First-principles data

Task: estimate the AM05 result for the (100) surface of PtZn3 in I4/mmm (3.8 Å film) (remark: doubtful: it includes the strain energy of another functional's geometry).
Answer: surface energy 1.80 J/m2